DFT results

reaction Rh(acac)(cod)* → Rh(cod)* + acac* on Rh(211) precovered with 5.6 CH3 per nm², 1.78 nm² cell, acac: acetylacetonate, cod: 1,5-cyclooctadiene
functional: RPBE//rev-vdW-DF2
remark: the barrier may be too high, as the path starts above the reactants' lowest state; the clean surface was searched harder than the layer; DFT didn't follow the whole path; the top lies below the separated reactants or products
transition-state destabilisation relative to the clean surface, both energies referenced to the gas (positive = less stable): 3.14 eV

reaction AlH3(N(CH3)3)* → AlH3* + N(CH3)3* on Al/Ni-terminated NiAl(110) precovered with 2.4 dmap per nm², 1.64 nm² cell, dmap: 1-dimethylamino-2-propoxide
functional: rev-vdW-DF2
remark: this method missed its lab check on clean surfaces' barriers; the layer has a lower arrangement that the search missed; the barrier may be far too high, as the path may not begin at the reactant's lowest pose; the clean surface's cell may differ in width; the clean surface's value is doubtful
transition-state destabilisation relative to the clean surface, both energies referenced to the gas (positive = less stable): 0.27 eV

dissociation step O<sub>2</sub>(a) → 2 O(a) over Ir(111) with an acac surface density of 3.1 nm⁻², 1.61 nm² cell, acac: acetylacetonate
functional: RPBE//rev-vdW-DF2
remark: the layer has a lower arrangement that the search missed; counts from the reactant's rearranged layer; the search may have missed a lower arrangement of the layer; the clean surface's cell may differ in width
transition-state destabilisation relative to the clean surface, both energies referenced to the gas (positive = less stable): 0.53 eV

AlCl2–Cl bond-breaking step AlCl3* → AlCl2* + Cl* on Al-terminated Al3Ta(110) with 8.6 CH3O nm⁻² preadsorbed, slab cell with a surface area of 1.4 nm²
functional: optB88-vdW//rev-vdW-DF2
remark: the same calculation in rev-vdW-DF2 missed its lab check on clean surfaces' barriers; the saddle has no imaginary mode on a rigid slab; the surface itself rearranges; counts from the reactant's rearranged layer; the top may be too high, as its layer is in a higher form than the reactant's; it binds differently on the clean surface
transition-state destabilisation relative to the clean surface, both energies referenced to the gas (positive = less stable): 2.80 eV

reaction Ru(C2H5)Cp(CO)2* → RuCp(CO)2* + C2H5* on Ru(10-15) precovered with 8.9 CO per nm², surface cell area 1.69 nm²
functional: RPBE//rev-vdW-DF2
remark: the barrier may be far too high, as the path may not begin at the reactant's lowest pose; it binds differently on the clean surface
transition-state destabilisation relative to the clean surface, both energies referenced to the gas (positive = less stable): 2.59 eV

H transfer to the surface (CoH(PF<sub>3</sub>)<sub>4</sub>* → Co(PF<sub>3</sub>)<sub>4</sub>* + H*) on the Si-terminated CoSi<sub>2</sub>(111) slab with a preadsorbed Co layer of 6.1 atoms nm⁻², surface cell area 1.49 nm²
functional: r²SCAN+rVV10//rev-vdW-DF2
remark: the same calculation in rev-vdW-DF2 missed its lab check on clean surfaces' barriers; the barrier may be far too high, as the path may not begin at the reactant's lowest pose; may include the slab's own magnetism; the program warned about an electronic state; only an estimate, as no saddle converged; it binds differently on the clean surface
transition-state destabilisation relative to the clean surface, both energies referenced to the gas (positive = less stable): -1.34 eV

the reaction MoO2Br2* → MoO2Br* + Br* on Mo(321) precovered with 16.2 B per nm², 1.11 nm² cell
functional: rev-vdW-DF2
remark: this method missed its lab check on clean surfaces' barriers; the search may have missed a lower arrangement of the layer; the clean surface's value is doubtful
transition-state destabilisation relative to the clean surface, both energies referenced to the gas (positive = less stable): 3.16 eV

the reaction MoO2Br2* → MoOBr2* + O* on Si-terminated Mo3Si(110) precovered with 7.4 Cl per nm², 1.35 nm² cell
functional: optB88-vdW//rev-vdW-DF2
remark: the same calculation in rev-vdW-DF2 missed its lab check on clean surfaces' barriers; the saddle has no imaginary mode on a rigid slab; the layer rearranges into a higher form than its reference, and a lower one may exist; it binds differently on the clean surface
transition-state destabilisation relative to the clean surface, both energies referenced to the gas (positive = less stable): 1.99 eV